DFT results

intermetallic Ni₃In₄Sn (P4mm), +0.75% uniaxial strain parallel to [110] by SevenNet-0 (machine-learned potential) => energy difference ΔE with respect to the unstrained lattice 0.154 meV atom⁻¹, uniaxial stress (+ tensile, − compressive) 0.350 GPa